Computed values

HISS predicts that V_O defect in the interface region of a-Y2O3 on a-SiO2 (distance to interface 1 = 2.7 Å, in a-Y2O3, Y coordination number 4) (remark: one site in one model; a metastable level in HSE06; a nearby site is lower; a lower state of another sort isn't counted; the same calculation in HSE06 missed its lab check) has a thermodynamic charge-state transition energy (+1/0) measured from the valence band top of amorphous Y2O3 of 4.13 eV. r²SCAN gives a Zn atom (bonded to 3 O; 2.98 Å from the defect) at an O vacancy (charge +2; the missing O was bonded to 2 Ga and 1 Zn; nearest metals Ga at 3.0 Å, Zn at 3.0 Å, Ga at 3.0 Å, Ga at 3.0 Å and Ga at 3.7 Å) in amorphous Ga-Zn-O with Ga:Zn = 1:1 (remark: such values missed their lab check; a learned potential made the glass; includes a lasting rearrangement of the glass) a zinc-67 quadrupolar coupling C_Q of 44.0 MHz and an asymmetry ηQ of the quadrupole coupling tensor of 0.21.